formula, system, theory, remark, ΔE for removal of neutral F to infinity (all atoms frozen) [eV]
"F-modified H-Si(111) (originally one H on each top Si, 5.2 F/nm² in place of H)", "recoil ejection of F from the surface, F knocked outward at 0° to the surface normal, no atom higher, 1 F-Si bond to the substrate, 1.15 nm² supercell at 0 K", HSE06 on r2SCAN geometries, the same calculation in r2SCAN missed its lab check on differences between elements' cohesive energies, 5.65